Simulation summary

monoclinic HfO2, complex formed by copper at an interstitial site and a sulfur-for-oxygen substitution, charge +2, spin 1/2, on the O site with 3 Hf at a mean 2.08 Å, about C1 symmetry, nucleus: O with 1 Cu at 1.91 Å and 3 Hf at 2.16 to 2.20 Å, 1.91 Å from the atom with the most spin by PBEsol on HSE06 geometries → isotropic ¹⁷O hyperfine constant A_iso -40.6 MHz, electron–nuclear dipolar coupling constant T for ¹⁷O (A∥ = A_iso + 2T) -20.7 MHz, nuclear quadrupole coupling constant of ¹⁷O -3.67 MHz, net spin within the atom's Voronoi cell 0.125 electrons
α-Al2O3 (R-3c), complex formed by a gallium-for-aluminum substitution and a carbon-for-aluminum substitution, charge +3, spin 1, about C1 symmetry, nucleus: O with 3 Al at 1.88 to 2.02 Å, with the most spin by r²SCAN on HSE06 geometries (remark: in a test radical the isotropic part was over 25% off the all-electron value) → isotropic ¹⁷O hyperfine constant A_iso -45.0 MHz, electron–nuclear dipolar coupling constant T for ¹⁷O (A∥ = A_iso + 2T) -52.9 MHz